Calculated properties

According to transition-state theory on rev-vdW-DF2//r²SCAN+rVV10, the reaction GaCl3(g) → GaCl2* + Cl* (dissociative adsorption) at the two atoms of one dimer (bare Si and bare Si) on otherwise Cl-passivated Si(001)-2×1 surface (2.36 nm² cell) (remark: r2SCAN+rVV10 missed its lab check on barriers; the saddle may be that of another motion) has a log10 of the rate of crossing the barrier in s⁻¹ (from the gas at 1 Torr, per free site, 600 °C) of 4.1, a log10 of the rate of crossing the barrier in s⁻¹ (from the gas at 1 Torr, per free site, 800 °C) of 3.7, a log10 of the rate of crossing the barrier in s⁻¹ (from the gas at 1 Torr, per free site, 1000 °C) of 3.4, a log10 of the rate constant of crossing the barrier in s⁻¹ (from the adsorbed state, 400 °C) of 9.7, a log10 of the rate constant of crossing the barrier in s⁻¹ (from the adsorbed state, 600 °C) of 10.5 and a log10 of the rate constant of crossing the barrier in s⁻¹ (from the adsorbed state, 800 °C) of 10.9. According to transition-state theory on rev-vdW-DF2//r²SCAN+rVV10, the reaction SiH2Cl2(g) → SiHCl2* + H* (dissociative adsorption) at the two atoms of one dimer (bare Ge and bare Ge) on clean Si(001) 2×1 surface terminated by two atomic layers of Ge (2.36 nm² cell) (remark: r2SCAN+rVV10 missed its lab check on barriers) has a log10 of the rate of crossing the barrier in s⁻¹ (from the gas at 1 Torr, per free site, 400 °C) of -1.5, a log10 of the rate of crossing the barrier in s⁻¹ (from the gas at 1 Torr, per free site, 600 °C) of -0.8, a log10 of the rate of crossing the barrier in s⁻¹ (from the gas at 1 Torr, per free site, 800 °C) of -0.4, a log10 of the rate of crossing the barrier in s⁻¹ (from the gas at 1 Torr, per free site, 1000 °C) of 0.0, a log10 of the rate constant of crossing the barrier in s⁻¹ (from the adsorbed state, 400 °C) of 6.6 and a log10 of the rate constant of crossing the barrier in s⁻¹ (from the adsorbed state, 600 °C) of 7.7. At the transition-state theory on RPBE//r²SCAN+rVV10 level, the etch step (*O)SiF3 + HBr(g) → *OH + SiBrF3(g) (HBr breaking the last Si-O back bond; once the site has reacted with 2 HF) on α-cristobalite SiO2(101) with 4.9 single silanols per nm² (1.63 nm² cell) (remark: r2SCAN+rVV10 missed its lab check on barriers; a higher saddle may lie on the way; the saddle covers only a later part of the step) shows a log10 of the rate of crossing the barrier in s⁻¹ (from the gas at 1 Torr, per free site, 25 °C) of -23.8, a log10 of the rate of crossing the barrier in s⁻¹ (from the gas at 1 Torr, per free site, 250 °C) of -12.8 and a log10 of the rate of crossing the barrier in s⁻¹ (from the gas at 1 Torr, per free site, 600 °C) of -6.9. According to transition-state theory on HSE06-D3(BJ)//r²SCAN+rVV10, the reaction Si2H6(g) + H* → SiH3* + SiH4(g) (exchange with a surface group; the molecule's Si atom gives one of its own H atoms to the leaving group, and takes the surface's) at a surface Ge atom on H-covered Ge(111) (1.25 nm² cell) (remark: not checked against measurements; a higher saddle may lie on the way) has a log10 of the rate of crossing the barrier in s⁻¹ (from the gas at 1 Torr, per free site, 300 °C) of -9.6, a log10 of the rate of crossing the barrier in s⁻¹ (from the gas at 1 Torr, per free site, 400 °C) of -7.7, a log10 of the rate of crossing the barrier in s⁻¹ (from the gas at 1 Torr, per free site, 500 °C) of -6.4, a log10 of the rate constant of crossing the barrier in s⁻¹ (from the adsorbed state, 300 °C) of -2.5, a log10 of the rate constant of crossing the barrier in s⁻¹ (from the adsorbed state, 400 °C) of -0.4 and a log10 of the rate constant of crossing the barrier in s⁻¹ (from the adsorbed state, 500 °C) of 1.2. According to transition-state theory on rev-vdW-DF2//r²SCAN+rVV10, the reaction N-AlCl2* + NH3 → N-AlCl(NH2)* + HCl (co-reactant's ligand exchange; following N-H* + AlCl3 → N-AlCl2* + HCl; the grafted Al is bonded to one N and two NH2 of the surface) on AlN(10-10), with one NH2 on each top Al and one H on each top N (0.93 nm² cell) (remark: r2SCAN+rVV10 missed its lab check on barriers; a higher saddle may lie on the way; the products lie above the transition state) has a log10 of the rate of crossing the barrier in s⁻¹ (from the gas at 1 Torr, per free site, 100 °C) of -4.5, a log10 of the rate of crossing the barrier in s⁻¹ (from the gas at 1 Torr, per free site, 200 °C) of -3.2, a log10 of the rate of crossing the barrier in s⁻¹ (from the gas at 1 Torr, per free site, 300 °C) of -2.3, a log10 of the rate of crossing the barrier in s⁻¹ (from the gas at 1 Torr, per free site, 400 °C) of -1.7, a log10 of the rate constant of crossing the barrier in s⁻¹ (from the adsorbed state, 100 °C) of 0.7 and a log10 of the rate constant of crossing the barrier in s⁻¹ (from the adsorbed state, 200 °C) of 3.1. At the transition-state theory on ωB97M-V//r²SCAN+rVV10 level, the reaction GeH4(g) → GeH3* + H* (dissociative adsorption; GeH3 goes to the C atom and H to the Si atom) at an atom of a step's edge and a top atom bonded to it (bare Si and bare C) on otherwise hydrogen-covered (000-1) face of 4H-SiC with bilayer steps (2.62 nm² cell) (remark: r2SCAN+rVV10 missed its lab check on barriers) shows a log10 of the rate of crossing the barrier in s⁻¹ (from the gas at 1 Torr, per free site, 1100 °C) of 2.4, a log10 of the rate of crossing the barrier in s⁻¹ (from the gas at 1 Torr, per free site, 1350 °C) of 2.6, a log10 of the rate of crossing the barrier in s⁻¹ (from the gas at 1 Torr, per free site, 1600 °C) of 2.7 and a log10 of the rate constant of crossing the barrier in s⁻¹ (from the adsorbed state, 1100 °C) of 10.2.